According to r2SCAN, Be2Mn2Al3Ir5Se16 (P2/m) has a net spin moment of 0.00 μ_B/atom.